{"compound": "CsMgBr3", "space_group": "No. 194", "system": "Se-on-Br substitution", "method": "the study of a defect (r2SCAN+rVV10, against HSE06's band edges)", "ΔHf of the defect at EF = E_VBM + Eg/2 in its most favorable growth limit [eV]": 0.70, "photon energy at the acceptor emission maximum [eV]": 2.50, "classical capture barrier height in the configuration coordinate diagram [eV]": 2.10}